DFT results

MnBeGeSiAs₄ (I-4) / SevenNet-l3i5 (machine-learned potential) / Debye temperature ΘD from the average sound velocity 270.3 K